DFT results

MACE-MPA-0 (machine-learned potential) predicts that Be4S7Te in F-43m has a longitudinal acoustic velocity (polycrystalline average) of 5.394 km s⁻¹, an isotropic aggregate VS of 2.922 km s⁻¹ and an elastic-constant Debye temperature TD of 356.6 K.

PET-OMat-S+D3(BJ) (machine-learned potential) gives rock-salt barium monoselenide a longitudinal acoustic velocity (polycrystalline average) of 3.681 km s⁻¹, an isotropic aggregate VS of 2.093 km s⁻¹ and an elastic-constant Debye temperature TD of 209.6 K.

PBEsol predicts that Al4PAs2Sb in Pmm2 has a longitudinal acoustic velocity (polycrystalline average) of 5.774 km s⁻¹, an isotropic aggregate VS of 3.235 km s⁻¹ and an elastic-constant Debye temperature TD of 373.1 K.

MACE-MPA-0 (machine-learned potential) predicts that half-Heusler BiNiY has a longitudinal acoustic velocity (polycrystalline average) of 4.393 km s⁻¹, an isotropic aggregate VS of 2.446 km s⁻¹ and an elastic-constant Debye temperature TD of 285.5 K.